Task: estimate the SevenNet-0 (machine-learned potential) result for TlHSnF6 [P1].
Answer: modulus of rigidity (Hill average) 4.49 GPa, aggregate Young's modulus Y (VRH) 11.51 GPa, Hill-averaged Poisson ratio 0.281, polycrystalline P-wave velocity 1.790 km/s, transverse sound velocity vt of the polycrystalline aggregate 0.988 km/s and elastic Debye temperature θD 126.1 K